Simulation summary

isolated Co adatom on Mo(110) with 25% Ni in the top layer by transition-state theory on PBEsol with r2SCAN+rVV10's prefactor (remark: not checked against measurements; the added element's arrangement is assumed; the prefactor is assumed, and may be tenfold off) → adatom-surface atom exchange rate per path at 25 °C 5.6 s⁻¹, adatom-surface atom exchange rate per path at 100 °C 1400 s⁻¹, adatom-surface atom exchange rate per path at 250 °C 780000 s⁻¹, adatom-surface atom exchange rate per path at 400 °C 2.6e+07 s⁻¹
Ru adatom on Ag(100) by transition-state theory on PBEsol with r2SCAN+rVV10's prefactor (remark: the same calculation in r2SCAN+rVV10 missed its lab check on barriers; the prefactor is assumed, and may be tenfold off) → adatom-surface atom exchange rate per path at 25 °C 12000 s⁻¹, adatom-surface atom exchange rate per path at 100 °C 620000 s⁻¹, adatom-surface atom exchange rate per path at 250 °C 5.6e+07 s⁻¹, adatom-surface atom exchange rate per path at 400 °C 6.8e+08 s⁻¹
Sb adatom on Cu(100) by transition-state theory on RPBE with r2SCAN+rVV10's prefactor (remark: the same calculation in r2SCAN+rVV10 missed its lab check on barriers; the prefactor is assumed, and may be tenfold off) → adatom-surface atom exchange rate per path at 25 °C 0.024 s⁻¹, adatom-surface atom exchange rate per path at 100 °C 16 s⁻¹, adatom-surface atom exchange rate per path at 250 °C 26000 s⁻¹, adatom-surface atom exchange rate per path at 400 °C 1.6e+06 s⁻¹
isolated Ru adatom on Ta(110) with 25% Al in the top layer by transition-state theory on RPBE with r2SCAN+rVV10's prefactor (remark: not checked against measurements; the added element's arrangement is assumed; the prefactor is assumed, and may be tenfold off) → adatom-surface atom exchange rate per path at 25 °C 2.5e-09 s⁻¹, adatom-surface atom exchange rate per path at 100 °C 4.4e-05 s⁻¹, adatom-surface atom exchange rate per path at 250 °C 3.0 s⁻¹, adatom-surface atom exchange rate per path at 400 °C 1500 s⁻¹
single W adatom on a pseudomorphic Au monolayer on W(110) by transition-state theory on RPBE with r2SCAN+rVV10's prefactor (remark: not checked against measurements; the adatom is metastable, as it's lower once it enters or rearranges the surface; functionals disagree on its spin; the added element's arrangement is assumed; the prefactor is assumed, and may be tenfold off) → adatom-surface atom exchange rate per path at 25 °C 1.2e+10 s⁻¹, adatom-surface atom exchange rate per path at 100 °C 3.4e+10 s⁻¹
a single Cu adatom on Co(0001) with Bi in a quarter of its top layer by transition-state theory on r2SCAN+rVV10 with RPBE's prefactor (remark: not checked against measurements; the adatom is metastable, as it's lower once it enters or rearranges the surface; the added element's arrangement is assumed; the prefactor is assumed, and may be tenfold off) → adatom-surface atom exchange rate per path at 25 °C 6.4 s⁻¹, adatom-surface atom exchange rate per path at 100 °C 1300 s⁻¹, adatom-surface atom exchange rate per path at 250 °C 560000 s⁻¹, adatom-surface atom exchange rate per path at 400 °C 1.6e+07 s⁻¹
Al(100) with a single Al adatom by transition-state theory on PBEsol with r2SCAN+rVV10's prefactor (remark: the same calculation in r2SCAN+rVV10 missed its lab check on barriers; the prefactor is assumed, and may be tenfold off) → adatom-surface atom exchange rate per path at 25 °C 1.2e+10 s⁻¹, adatom-surface atom exchange rate per path at 100 °C 4.5e+10 s⁻¹, adatom-surface atom exchange rate per path at 250 °C 2e+11 s⁻¹
isolated Mo adatom on Ru(0001) with 25% In in the top layer by transition-state theory on PBEsol (remark: not checked against measurements; the added element's arrangement is assumed; the prefactor is assumed, and may be tenfold off) → adatom-surface atom exchange rate per path at 25 °C 6.5e-28 s⁻¹, adatom-surface atom exchange rate per path at 100 °C 6.3e-20 s⁻¹, adatom-surface atom exchange rate per path at 250 °C 8.1e-11 s⁻¹, adatom-surface atom exchange rate per path at 400 °C 9e-06 s⁻¹